Calculated properties

| Compound | Case | Functional | Remark | Result |
|---|---|---|---|---|
| gaseous Al(EtCp)Me⁻ | rearranged, anion of: (ethylcyclopentadienyl)(methyl)aluminium | ωB97M-V//ωB97X-D3(BJ) | - | spin multiplicity of the ground state 1 |
| gaseous CI3⁺ | cation of: triiodomethyl radical | ωB97M-V//ωB97X-D3(BJ) | - | spin multiplicity of the ground state 1 |
| gaseous IrF6⁺ | cation of: iridium hexafluoride | ωB97M-V//ωB97X-D3(BJ) | - | spin multiplicity of the ground state 3 |
| gaseous WOF | - | ωB97M-V//PBE0-D3(BJ) | - | ground-state spin multiplicity 4 |
| gaseous Re(NMe2)⁻ | anion of: (dimethylamido)rhenium | ωB97M-V//ωB97X-D3(BJ) | - | spin multiplicity of the ground state 6 |
| gaseous OsH3 | name: osmium trihydride | ωB97M-V//ωB97X-D3(BJ) | - | spin multiplicity of the ground state 2 |
| gaseous V(CF3)Cl3⁺ | cation of: trichloro(trifluoromethyl)vanadium | ωB97M-V//ωB97X-D3(BJ) | - | spin multiplicity of the ground state 1 |
| gaseous Mo(OH)4⁺ | cation of: tetrahydroxomolybdenum | ωB97M-V//ωB97X-D3(BJ) | - | spin multiplicity of the ground state 2 |
| gaseous AuS⁻ | anion of: gold monosulfide | ωB97M-V//ωB97X-D3(BJ) | - | spin multiplicity of the ground state 1 |
| gaseous In(dmae) | dmae: 2-dimethylaminoethoxo | ωB97M-V//PBE0-D3(BJ) | - | ground-state spin multiplicity 1 |
| gaseous IrHCl⁺ | cation of: chlorohydridoiridium | ωB97M-V//ωB97X-D3(BJ) | - | spin multiplicity of the ground state 3 |
| gaseous Zr(MeCp)Me(OMe)⁺ | cation of: methoxo(methyl)(methylcyclopentadienyl)zirconium | ωB97M-V//ωB97X-D3(BJ) | - | spin multiplicity of the ground state 1 |
| gaseous Ru(PMe3)⁻ | anion of: (trimethylphosphine)ruthenium | ωB97M-V//ωB97X-D3(BJ) | spin-contaminated | spin multiplicity of the ground state 2 |
| gaseous SbOCl2⁺ | rearranged, cation of: dichlorooxoantimony | ωB97M-V//ωB97X-D3(BJ) | - | spin multiplicity of the ground state 1 |
| gaseous WOI2 | name: diiodooxotungsten | ωB97M-V//ωB97X-D3(BJ) | - | spin multiplicity of the ground state 3 |
| gaseous GeHF | name: fluorogermylene | ωB97M-V//ωB97X-D3(BJ) | - | spin multiplicity of the ground state 1 |